First-principles data

Y2Cu2Sn (Cmmm); r²SCAN; volume-normalized absorption cross section of a small nanosphere in water (400–700 nm) 20 μm²/μm³; volume-normalized absorption cross section of a small nanosphere in water (700–1350 nm) 6.4 μm²/μm³
Ti3NbB4 (Pm); r²SCAN; volume-normalized absorption cross section of a small nanosphere in water (400–700 nm) 12 μm²/μm³; volume-normalized absorption cross section of a small nanosphere in water (700–1350 nm) 5.5 μm²/μm³